Calculated properties

Task: estimate the PBEsol result for AlGaP3Sc [C222, No. 21].
Answer: energy relative to the composition-weighted average of Ga2AlP3 and Sc2AlP3 in their C222 forms 42.16 meV atom⁻¹